Calculated properties

Compound, Symmetry, System, Theory, Remark, Result
tetragonal SrPt2As2, No. 129, -3% biaxial strain in the (001) plane, PBEsol, -, "density of states within about 0.2 eV of the Fermi level 0.462 states/eV per atom; energy relative to the unstrained cell 12.48 meV/atom; mean in-plane stress, positive in tension -3.323 GPa"
tetragonal MgCuBi, No. 129, -, PBE, -, density of states within about 0.2 eV of the Fermi level 0.198 states/eV per atom
LaTe, Fm-3m, on the lattice of InTe, r2SCAN, -, density of states within about 0.2 eV of the Fermi level 0.575 states/eV per atom; mean Fermi velocity 7.658 10⁵ m/s
orthorhombic Fe2CoPt, No. 63, +3% shear strain between [010] and [100], PBEsol, -, density of states within about 0.2 eV of the Fermi level 0.821 states/eV per atom; spin polarisation near the Fermi level -52.34 %; largest spin moment on one atom 2.673 μB; energy relative to the unstrained cell 3.714 meV/atom; shear stress 3.283 GPa
orthorhombic AuIn4, No. 68, +2% biaxial strain in the (010) plane, SCAN, -, density of states within about 0.2 eV of the Fermi level 0.373 states/eV per atom
hexagonal KGeAsCl2, No. 187, at 4.5 GPa, PBE, -, density of states within about 0.2 eV of the Fermi level 1.043 states/eV per atom
tetragonal Cr3Re, No. 123, -, rSCAN, -, density of states within about 0.2 eV of the Fermi level 1.003 states/eV per atom; mean Fermi velocity 3.788 10⁵ m/s
tetragonal SrRu2TiO6, No. 123, -, r2SCAN, -, density of states within about 0.2 eV of the Fermi level 0.504 states/eV per atom; spin polarisation near the Fermi level -15.62 %; largest spin moment on one atom 1.149 μB
Ti, Im-3m, -, PBE, -, density of states within about 0.2 eV of the Fermi level 2.320 states/eV per atom; mean Fermi velocity 2.957 10⁵ m/s
orthorhombic W5Mo2, No. 69, +3.6% uniaxial strain along [010], PBEsol, -, "density of states within about 0.2 eV of the Fermi level 0.538 states/eV per atom; energy relative to the unstrained cell 21.59 meV/atom; uniaxial stress, positive in tension 12.40 GPa"
trigonal Ga3N2As, No. 156, +1% biaxial strain in the (0001) plane, WC, -, density of states within about 0.2 eV of the Fermi level 0.110 states/eV per atom
hexagonal WReS4, No. 187, at 1 GPa, r2SCAN+rVV10, -, density of states within about 0.2 eV of the Fermi level 0.365 states/eV per atom; spin polarisation near the Fermi level 66.10 %; largest spin moment on one atom 0.560 μB
orthorhombic CuCo2Ni, No. 25, -, vdW-DF-C09, -, density of states within about 0.2 eV of the Fermi level 1.087 states/eV per atom; mean Fermi velocity 2.477 10⁵ m/s; spin polarisation near the Fermi level -69.49 %; largest spin moment on one atom 1.583 μB
tetragonal InNaO, No. 123, +2% biaxial strain in the (001) plane, rVV10, -, "density of states within about 0.2 eV of the Fermi level 0.227 states/eV per atom; mean Fermi velocity 5.286 10⁵ m/s; energy relative to the unstrained cell 3.015 meV/atom; mean in-plane stress, positive in tension 1.628 GPa"
trigonal AuCrS2, No. 164, -, r2SCAN, doubtful, density of states within about 0.2 eV of the Fermi level 0.080 states/eV per atom; spin polarisation near the Fermi level 62.82 %
trigonal ZrNb2CN2, No. 156, -, r2SCAN+rVV10, -, density of states within about 0.2 eV of the Fermi level 0.427 states/eV per atom
rhombohedral ZrSeTe, No. 160, on the lattice of MoSeTe, r2SCAN, -, density of states within about 0.2 eV of the Fermi level 0.812 states/eV per atom; mean Fermi velocity 3.410 10⁵ m/s
Mn2NiSi, F-43m, on the lattice of Mn2RuSi, PBE, -, density of states within about 0.2 eV of the Fermi level 0.799 states/eV per atom; mean Fermi velocity 1.242 10⁵ m/s; spin polarisation near the Fermi level 63.14 %; largest spin moment on one atom 2.929 μB
cubic CaHfFe4, No. 216, -, PBEsol, -, density of states within about 0.2 eV of the Fermi level 0.788 states/eV per atom; spin polarisation near the Fermi level 21.74 %; largest spin moment on one atom 1.628 μB
BaSrNb2O6, P4/mmm, on the lattice of BaSrPb2O6, PBE, -, density of states within about 0.2 eV of the Fermi level 0.298 states/eV per atom
monoclinic WGeSi, No. 8, "+2.4% uniaxial strain along [100], other dimensions held", PBEsol, -, "density of states within about 0.2 eV of the Fermi level 0.187 states/eV per atom; energy relative to the unstrained cell 10.88 meV/atom; uniaxial stress, positive in tension 9.848 GPa"
GaVS2Se2, P-4m2, -, PBE+D3(BJ), -, density of states within about 0.2 eV of the Fermi level 0.484 states/eV per atom; spin polarisation near the Fermi level 59.94 %; largest spin moment on one atom 1.053 μB
NbWMoS6, Cm, "+2% biaxial strain in the (100) plane, other dimensions held", optB88-vdW, -, "density of states within about 0.2 eV of the Fermi level 0.313 states/eV per atom; energy relative to the unstrained cell 8.655 meV/atom; mean in-plane stress, positive in tension 3.572 GPa"
monoclinic Ir2B3, No. 12, -0.75% uniaxial strain along [001], PBE, -, density of states within about 0.2 eV of the Fermi level 0.310 states/eV per atom